## Si(100)-(2×1), with one H on each dimer atom, after replacing 6.8 H per nm² by Cl, removal of one surface atom as SiCl2(g), 1.18 nm² cell
RPBE//r²SCAN+rVV10 results
remark: not checked against measurements; an upper bound
removal energy (at the easiest site found, with any ligands taken from the surface): 4.00 eV

## Cu(110) slab, initially bare, with F surface coverage of 16.7 atoms per square nanometre, removal of one surface atom as Cu(g), 0.72 nm² cell
RPBE//r²SCAN+rVV10 results
remark: not checked against measurements; a rebuilt layer, which a real surface needn't reach; an upper bound
removal energy (at the easiest site found, with any ligands taken from the surface): 3.02 eV

## HF/AlN(101̄0) (9.7 molecules nm⁻² adsorbed on the clean surface), removal of one surface atom as AlF3(g), 0.93 nm² cell
rev-vdW-DF2//r²SCAN+rVV10 results
remark: not checked against measurements; a rebuilt layer, which a real surface needn't reach; an upper bound
removal energy (at the easiest site found, with any ligands taken from the surface): 2.32 eV

## initially bare amorphous Al₂O₃ surface at an adsorbed HF coverage of 14.4 nm⁻², removal of one surface atom as H2O(g), 1.11 nm² cell
r²SCAN+rVV10 results
remark: not checked against measurements; a rebuilt layer, which a real surface needn't reach; an upper bound; one patch of a glass that a learned potential made; the slab may be too thin
removal energy (at the easiest site found, with any ligands taken from the surface): 0.92 eV

## Al(110) slab, initially bare, with Cl surface coverage of 8.9 atoms per square nanometre, removal of one surface atom as AlCl2(g), 0.90 nm² cell
r²SCAN+rVV10 results
remark: not checked against measurements; a rebuilt layer, which a real surface needn't reach; an upper bound
removal energy (at the easiest site found, with any ligands taken from the surface): 3.02 eV

## initially clean wurtzite ZnO(101̄0) surface after adsorption of 8.9 HCl molecules per nm², removal of one surface atom as H2O(g), 1.34 nm² cell
HSE06//r²SCAN+rVV10 results
remark: not checked against measurements; a rebuilt layer, which a real surface needn't reach; an upper bound
removal energy (at the easiest site found, with any ligands taken from the surface): 1.34 eV

## 4H-SiC(0001), with one H on each top Si atom, after adsorbing 1.0 HCl per nm², removal of one surface atom as SiCl(g), 0.98 nm² cell
RPBE//r²SCAN+rVV10 results
remark: not checked against measurements; a rebuilt layer, which a real surface needn't reach; an upper bound; on the hexagonally stacked one of this polytype's two terraces
removal energy (at the easiest site found, with any ligands taken from the surface): 8.18 eV

## Si₀.₅Ge₀.₅(100)(2×1) with one H per dimer atom, after H-to-F exchange of 4.9 H/nm², removal of one surface atom as SiF4(g), 1.23 nm² cell
r²SCAN+rVV10 results
remark: not checked against measurements; a rebuilt layer, which a real surface needn't reach; an upper bound; one random arrangement of the alloy
removal energy (at the easiest site found, with any ligands taken from the surface): 2.15 eV

## NH₂/NH-terminated a-Si₃N₄ with 5.2 HF/nm² adsorbed (rearranged structure), removal of one surface atom as SiF4(g), 1.16 nm² cell
rev-vdW-DF2//r²SCAN+rVV10 results
remark: not checked against measurements; a rebuilt layer, which a real surface needn't reach; an upper bound; one patch of a glass that a learned potential made
removal energy (at the easiest site found, with any ligands taken from the surface): 6.78 eV

## structurally rearranged OH-functionalized amorphous InGaZnO₄ that has adsorbed 1.7 HCl molecules per square nanometer, removal of one surface atom as H2O(g), 1.16 nm² cell
RPBE//r²SCAN+rVV10 results
remark: not checked against measurements; a rebuilt layer, which a real surface needn't reach; an upper bound; one patch of a glass that a learned potential made
removal energy (at the easiest site found, with any ligands taken from the surface): 0.25 eV

## W(110) slab, initially bare, with F surface coverage of 28.3 atoms per square nanometre, removal of one surface atom as WF6(g), 0.85 nm² cell
r²SCAN+rVV10 results
remark: not checked against measurements; a rebuilt layer, which a real surface needn't reach; an upper bound
removal energy (at the easiest site found, with any ligands taken from the surface): 0.48 eV

## initially bare monoclinic HfO2(-111), after replacing 6.9 O per nm² by 2 F each, removal of one surface atom as HfF4(g), 1.31 nm² cell
RPBE//r²SCAN+rVV10 results
remark: not checked against measurements; an upper bound
removal energy (at the easiest site found, with any ligands taken from the surface): 1.85 eV

## structurally rearranged OH-functionalized amorphous SiO₂ that has adsorbed 5.5 HCl molecules per square nanometer, removal of one surface atom as H2O(g), 1.45 nm² cell
r²SCAN+rVV10 results
remark: not checked against measurements; a rebuilt layer, which a real surface needn't reach; an upper bound; one patch of a glass that a learned potential made
removal energy (at the easiest site found, with any ligands taken from the surface): 0.89 eV

## initially bare Mo(100), after adsorbing 10.1 F per nm², removal of one surface atom as MoF6(g), 0.79 nm² cell
RPBE//r²SCAN+rVV10 results
remark: not checked against measurements; an upper bound; r2SCAN+rVV10's magnetism here may be an artefact
removal energy (at the easiest site found, with any ligands taken from the surface): 6.44 eV

## (111) surface of cubic bixbyite In₂O₃, initially clean, following adsorption of 5.1 HCl nm⁻², removal of one surface atom as InCl3(g), 1.78 nm² cell
r²SCAN+rVV10 results
remark: not checked against measurements; a rebuilt layer, which a real surface needn't reach; an upper bound
removal energy (at the easiest site found, with any ligands taken from the surface): 4.50 eV

## initially clean Ge(100)-p(2×2) with buckled dimers after adsorption of 3.1 F atoms per nm², removal of one surface atom as GeF2(g), 1.28 nm² cell
HSE06//r²SCAN+rVV10 results
remark: not checked against measurements; an upper bound
removal energy (at the easiest site found, with any ligands taken from the surface): 2.94 eV